Calculated properties

CoSi, (110) film, about 10 Å thick | DFT-LDA | magnetic moment: 0.12 Bohr magnetons per atom
monoclinic CoCu (100) (C2/m, no. 12), 4.1 Å thin film | DFT (PBE) | magnetic moment: 0.90 Bohr magnetons per atom